Calculated properties

crystal, space group, method, lowest optical phonon at the zone centre (negative if imaginary) [cm⁻¹]
Ge4SSe2Te, No. 12, PET-OMAD-S (machine-learned potential), -94.39
As4Te4SeS, P2/m, MACE-MPA-0+D3(BJ) (machine-learned potential), 51.34